CoGa(BO3)2 in R-3 by HSE -> calculated minimum direct energy gap 4.33 eV
Ni8O7 (nickel oxide) in R-3m by r²SCAN -> calculated minimum direct energy gap 1.11 eV
CaBe2As2 (calcium beryllium arsenide) in I4/mmm by HSE -> calculated minimum direct energy gap 1.26 eV, calculated SOC-corrected band gap 1.13 eV
ZnInSbTe in Pmn21 by HSE -> calculated minimum direct energy gap 1.04 eV
intermetallic KBaPtBi in Ama2 by HSEsol -> calculated minimum direct energy gap 0.88 eV, calculated SOC-corrected band gap 0.64 eV, density 7.24 g/cm3, energy relative to competing phases 119 meV atom⁻¹
MnV2Se3 (manganese vanadium selenide) in P63/mmc by HSE -> calculated minimum direct energy gap 2.67 eV, calculated SOC-corrected band gap 2.63 eV
PbGaF7 in Imma by SCAN -> calculated minimum direct energy gap 3.80 eV
Na2TeO4 (disodium tellurate) in Pbcn by HSE -> calculated minimum direct energy gap 3.89 eV, calculated SOC-corrected band gap 3.90 eV
NaNdMnWO6 in Pc by HSE (remark: 4f levels left out) -> calculated minimum direct energy gap 3.21 eV
LaAsN2 in P21/c by HSE -> calculated minimum direct energy gap 1.88 eV, calculated SOC-corrected band gap 1.70 eV
Tl11AuPa4F32 (thallium gold protactinium fluoride) in P1 by PBE0 -> calculated minimum direct energy gap 4.77 eV, density 6.79 g/cm3, energy relative to competing phases 25 meV atom⁻¹
NaGdI4 (sodium gadolinium iodide) in P2/m by HSE -> calculated minimum direct energy gap 3.53 eV, density 4.39 g/cm3